Simulation summary

| Formula | Symmetry | System | Method | Remark | Surface energy per unit area [J m-2] |
|---|---|---|---|---|---|
| Pd4Cu3Al2 | P-3m1 | (11-20) surface, 8.4 Å film | HSE06 | doubtful: it includes the strain energy of another functional's geometry | 1.5 |
| Ta4GeSi | P4/mcc | (101) surface plane, 7.9 Å thick | PBEsol | - | 2.6 |
| MgHf2Pt4Zn | R-3m | (10-10) surface, 5.2 Å film | HSE06 | doubtful: it includes the strain energy of another functional's geometry | 1.4 |
| Cu3Au-type Ni3Sn | - | (111) surface plane, 6.4 Å thick | PBEsol | - | 1.6 |